* FeNi$_{12}$Sb$_3$ (P4/mmm, No. 123): r2SCAN + spin-orbit coupling MAE per unit volume -0.59 MJ/m³, magnetocrystalline anisotropy energy -0.12 meV per magnetic atom